Within transition-state theory on rev-vdW-DF2//r²SCAN+rVV10, 1-hexyne adsorbed on amorphous SiO2 surface bearing 4.1 OH groups per nm² (supercell area of 1.45 nm²) (remark: not checked against measurements; one patch of a glass that a learned potential made; the slab has a lower form) is found to have an activation energy for molecular desorption from the Arrhenius equation at 250 °C of 0.77 eV, a base-10 logarithm of the rate constant for desorption of the intact molecule in s⁻¹ at 150 °C of 8.0, a base-10 logarithm of the rate constant for desorption of the intact molecule in s⁻¹ at 250 °C of 9.8, a base-10 logarithm of the rate constant for desorption of the intact molecule in s⁻¹ at 350 °C of 11.0 and a base-10 logarithm of the rate constant for desorption of the intact molecule in s⁻¹ at 450 °C of 11.8.

Within transition-state theory on r²SCAN+rVV10, MoF6 adsorbed on a full inhibitor layer of acetic acid (bound by AcOH → C2H3O2* + ½ H2; 7.4 per nm²), less one molecule per cell, on clean W(110) surface (supercell area of 1.48 nm²) (remark: not checked against measurements; each molecule is taken to wait as the bound ion; the adsorbed precursor is ionized, so this holds only at about one per cell; with estimated vibrations) is found to have an activation energy for molecular desorption from the Arrhenius equation at 400 °C of 1.84 eV, a log10 of the frequency factor for molecular desorption in s⁻¹ at 400 °C of 15.3, a base-10 logarithm of the rate constant for desorption of the intact molecule in s⁻¹ at 250 °C of -2.5, a base-10 logarithm of the rate constant for desorption of the intact molecule in s⁻¹ at 400 °C of 1.5 and a base-10 logarithm of the rate constant for desorption of the intact molecule in s⁻¹ at 550 °C of 4.0.

Within transition-state theory on ωB97M-V//r²SCAN+rVV10, trimethylamine adsorbed on amorphous HfO2 surface bearing 6.7 OH groups per nm² (supercell area of 1.19 nm²) (remark: not checked against measurements; one patch of a glass that a learned potential made) is found to have an activation energy for molecular desorption from the Arrhenius equation at 250 °C of 1.16 eV, a base-10 logarithm of the rate constant for desorption of the intact molecule in s⁻¹ at 150 °C of 3.3, a base-10 logarithm of the rate constant for desorption of the intact molecule in s⁻¹ at 250 °C of 6.0, a base-10 logarithm of the rate constant for desorption of the intact molecule in s⁻¹ at 350 °C of 7.8 and a base-10 logarithm of the rate constant for desorption of the intact molecule in s⁻¹ at 450 °C of 9.1.

HfCl4 adsorbed on a full inhibitor layer of 1,2-ethanedithiol (bound by ethanedithiol + NH2* → C2H5S2* + NH3; 3.4 per nm²), less one molecule per cell, on a-Si3N4 slab terminated by NH2 (4.3 nm⁻²) and NH (4.3 nm⁻²) (supercell area of 1.16 nm²) was studied in transition-state theory on HSE06-D3(BJ)//r²SCAN+rVV10 (remark: not checked against measurements; one patch of a glass that a learned potential made; the reference layer relaxed to a lower form; the slab has a lower form; with estimated vibrations), where its activation energy for molecular desorption from the Arrhenius equation at 250 °C equals 1.48 eV, its base-10 logarithm of the rate constant for desorption of the intact molecule in s⁻¹ at 150 °C equals -0.2, its base-10 logarithm of the rate constant for desorption of the intact molecule in s⁻¹ at 250 °C equals 3.2 and its base-10 logarithm of the rate constant for desorption of the intact molecule in s⁻¹ at 350 °C equals 5.4.

Within transition-state theory on optB88-vdW//r²SCAN+rVV10, Mo(CO)6 adsorbed on a full inhibitor layer of iodoethane (bound by EtI + H* → C2H5* + HI; 4.5 per nm²) on amorphous Al2O3 with 7.2 OH per nm² (1.11 nm² cell) (remark: not checked against measurements; one patch of a glass that a learned potential made; the slab has a lower form; with estimated vibrations) is found to have an activation energy for molecular desorption from the Arrhenius equation at 250 °C of 0.68 eV, a base-10 logarithm of the rate constant for desorption of the intact molecule in s⁻¹ at 150 °C of 8.3, a base-10 logarithm of the rate constant for desorption of the intact molecule in s⁻¹ at 250 °C of 9.8 and a base-10 logarithm of the rate constant for desorption of the intact molecule in s⁻¹ at 350 °C of 10.9.

Within transition-state theory on optB88-vdW//r²SCAN+rVV10, trichloro(cyclopentadienyl)hafnium adsorbed on a full inhibitor layer of acetylacetone (enol) (bound by Hacac → C5H7O2* + ½ H2; 2.7 per nm²), less one molecule per cell, on clean Cu(111) surface (supercell area of 1.48 nm²) (remark: not checked against measurements; the inhibitors move aside, over an unknown barrier; with estimated vibrations) is found to have an activation energy for molecular desorption from the Arrhenius equation at 250 °C of 0.81 eV, a base-10 logarithm of the rate constant for desorption of the intact molecule in s⁻¹ at 150 °C of 8.5, a base-10 logarithm of the rate constant for desorption of the intact molecule in s⁻¹ at 250 °C of 10.4 and a base-10 logarithm of the rate constant for desorption of the intact molecule in s⁻¹ at 350 °C of 11.6.

Within transition-state theory on r²SCAN+rVV10, RuO4 adsorbed on a full inhibitor layer of (dimethylamino)trimethylsilane (bound by SiMe3(NMe2) → SiC5H14N* + ½ H2; 1.9 per nm²) on clean Ru(0001) surface (supercell area of 1.57 nm²) (remark: not checked against measurements; the inhibitors move aside, over an unknown barrier; with estimated vibrations) is found to have an activation energy for molecular desorption from the Arrhenius equation at 250 °C of 2.77 eV, a log10 of the frequency factor for molecular desorption in s⁻¹ at 250 °C of 17.7, a base-10 logarithm of the rate constant for desorption of the intact molecule in s⁻¹ at 150 °C of -15.3, a base-10 logarithm of the rate constant for desorption of the intact molecule in s⁻¹ at 250 °C of -9.0 and a base-10 logarithm of the rate constant for desorption of the intact molecule in s⁻¹ at 350 °C of -4.7.

Mo(CO)6 adsorbed on a full inhibitor layer of C6H6 (bound by C6H6 → C6H5* + ½ H2; 2.6 per nm²) on clean Mo(110) surface (supercell area of 1.54 nm²) was studied in transition-state theory on optB88-vdW//r²SCAN+rVV10 (remark: not checked against measurements; it binds more strongly between the inhibitors; with estimated vibrations), where its activation energy for molecular desorption from the Arrhenius equation at 250 °C equals 0.51 eV, its base-10 logarithm of the rate constant for desorption of the intact molecule in s⁻¹ at 150 °C equals 10.3, its base-10 logarithm of the rate constant for desorption of the intact molecule in s⁻¹ at 250 °C equals 11.5 and its base-10 logarithm of the rate constant for desorption of the intact molecule in s⁻¹ at 350 °C equals 12.3.

Within transition-state theory on rev-vdW-DF2//r²SCAN+rVV10, tricarbonyl(2,3-dimethylbutadiene)ruthenium adsorbed on amorphous WO3 slab with a surface OH density of 4.1 per nm², modeling the native oxide on tungsten (supercell area of 1.46 nm²) (remark: not checked against measurements; one patch of a glass that a learned potential made) is found to have an activation energy for molecular desorption from the Arrhenius equation at 250 °C of 0.59 eV, a base-10 logarithm of the rate constant for desorption of the intact molecule in s⁻¹ at 150 °C of 11.2 and a base-10 logarithm of the rate constant for desorption of the intact molecule in s⁻¹ at 250 °C of 12.6.

Within transition-state theory on rev-vdW-DF2//r²SCAN+rVV10, MoOCl4 adsorbed on TiN(111) with θ(O) = 1 at the next N sites and θ(H) = 1/3 on top of the O (supercell area of 0.93 nm²) (remark: not checked against measurements; includes a rearrangement of the surface) is found to have an activation energy for molecular desorption from the Arrhenius equation at 250 °C of 1.42 eV, a base-10 logarithm of the rate constant for desorption of the intact molecule in s⁻¹ at 150 °C of 1.2, a base-10 logarithm of the rate constant for desorption of the intact molecule in s⁻¹ at 250 °C of 4.5, a base-10 logarithm of the rate constant for desorption of the intact molecule in s⁻¹ at 350 °C of 6.6 and a base-10 logarithm of the rate constant for desorption of the intact molecule in s⁻¹ at 450 °C of 8.2.